Simulation summary

Crystal  System  Functional  Remark  Interatomic distance r between Mo and its 4th–6th closest Al atoms [Å]  Bond-stretching force constant k between Mo and its 4th through 6th closest Al atoms [eV/Å²]
wurtzite aluminium nitride  interstitial Mo (Mo_{i}), electrically neutral  PBEsol  from a small supercell, whose images affect the defect strongly  2.44  7.2